First-principles data

With r2SCAN+U and HSE06, we obtain for Ca1 Fe1 La1 O6 W1 (P1, No. 1) (remark: signs depend on the cell's orientation) a piezoelectric charge constant (d21) of 0.0 pC/N, a piezoelectric charge constant (d22) of 0.2 pC/N, a piezoelectric charge constant (d23) of -0.1 pC/N, a piezoelectric charge constant (d24) of -1.0 pC/N, a piezoelectric charge constant (d25) of -0.3 pC/N and a piezoelectric charge constant (d26) of -1.9 pC/N.